formula & symmetry & functional & result \\
\hline
hexagonal LaCu$_2$Zn$_3$ & #191 & DFT (PBEsol) & elastic tensor component C$_{33}$ 168.9 GPa; elastic tensor component C$_{44}$ 50.72 GPa; polarization-averaged intraband plasma energy 5.011 eV; in-plane Drude plasma frequency 4.846 eV; ħω_p,c 5.325 eV; direction-averaged resistivity scaling figure of merit (ρ$_{0λ}$) 12.06 10⁻¹⁶ Ω m² \\
tetragonal Ca$_2$Pd & #139 & DFT (PBEsol) & elastic tensor component C$_{33}$ 43.50 GPa; elastic tensor component C$_{44}$ 15.46 GPa; polarization-averaged intraband plasma energy 4.013 eV; in-plane Drude plasma frequency 3.766 eV; ħω_p,c 4.466 eV; direction-averaged resistivity scaling figure of merit (ρ$_{0λ}$) 18.67 10⁻¹⁶ Ω m² \\
tetragonal MgAg$_2$SiS$_4$ & #121 & DFT (PBEsol) & elastic tensor component C$_{33}$ 84.14 GPa; elastic tensor component C$_{44}$ 23.83 GPa; Poisson's ratio (Hill) 0.378; isotropic aggregate V$_P$ 4.858 km/s; speed of sound (shear waves, polycrystal) 2.151 km/s; Debye temperature from elastic constants 261.6 K \\
tetragonal MgTiZr$_2$C & #123 & DFT (PBEsol) & elastic tensor component C$_{33}$ 250.4 GPa; elastic tensor component C$_{44}$ 82.45 GPa; polarization-averaged intraband plasma energy 3.597 eV; in-plane Drude plasma frequency 3.635 eV; ħω_p,c 3.520 eV; direction-averaged resistivity scaling figure of merit (ρ$_{0λ}$) 14.65 10⁻¹⁶ Ω m² \\
trigonal Co$_2$Zn$_2$Si & #164 & HISS & elastic tensor component C$_{33}$ 269.2 GPa; elastic tensor component C$_{44}$ 64.85 GPa; Poisson's ratio (Hill) 0.327; isotropic aggregate V$_P$ 5.840 km/s; speed of sound (shear waves, polycrystal) 2.961 km/s; Debye temperature from elastic constants 426.0 K \\
MoZnInF6 & P312 & DFT (PBEsol) & elastic tensor component C$_{33}$ 35.24 GPa; elastic tensor component C$_{44}$ 10.46 GPa; maximum atom-resolved spin moment 1.916 μ_B; Poisson's ratio (Hill) 0.360; isotropic aggregate V$_P$ 3.467 km/s; speed of sound (shear waves, polycrystal) 1.621 km/s \\
rhombohedral Na$_2$YAgI$_6$ & #146 & DFT (PBEsol) & elastic tensor component C$_{33}$ 10.76 GPa; elastic tensor component C$_{44}$ 3.59 GPa; Poisson's ratio (Hill) 0.335; isotropic aggregate V$_P$ 1.947 km/s; speed of sound (shear waves, polycrystal) 0.971 km/s; Debye temperature from elastic constants 96.73 K \\
trigonal TiMoSi$_2$C$_4$ & #156 & hybrid DFT (HSE06) & elastic tensor component C$_{33}$ 376.4 GPa; elastic tensor component C$_{44}$ 66.68 GPa; Poisson's ratio (Hill) 0.309; isotropic aggregate V$_P$ 8.717 km/s; speed of sound (shear waves, polycrystal) 4.578 km/s; Debye temperature from elastic constants 674.0 K \\
hexagonal Hf$_2$Al & #189 & DFT (PBEsol) & elastic tensor component C$_{33}$ 204.7 GPa; elastic tensor component C$_{44}$ 85.97 GPa; Poisson's ratio (Hill) 0.243; isotropic aggregate V$_P$ 4.379 km/s; speed of sound (shear waves, polycrystal) 2.551 km/s; Debye temperature from elastic constants 311.4 K \\
calcite-type zinc(II) carbonate & - & DFT (PBEsol) & elastic tensor component C$_{33}$ 156.0 GPa; elastic tensor component C$_{44}$ 43.48 GPa; Poisson's ratio (Hill) 0.315; isotropic aggregate V$_P$ 6.785 km/s; speed of sound (shear waves, polycrystal) 3.524 km/s; Debye temperature from elastic constants 557.4 K \\
BaMg2P2O8 & P-3 & WC & elastic tensor component C$_{33}$ 102.6 GPa; elastic tensor component C$_{44}$ 19.82 GPa; Poisson's ratio (Hill) 0.364; isotropic aggregate V$_P$ 5.765 km/s; speed of sound (shear waves, polycrystal) 2.663 km/s; Debye temperature from elastic constants 360.4 K \\
tetragonal CaNiZnAl$_2$ & #107 & DFT (PBEsol) & elastic tensor component C$_{33}$ 114.0 GPa; elastic tensor component C$_{44}$ 39.89 GPa; Poisson's ratio (Hill) 0.318; isotropic aggregate V$_P$ 5.398 km/s; speed of sound (shear waves, polycrystal) 2.790 km/s; Debye temperature from elastic constants 357.3 K \\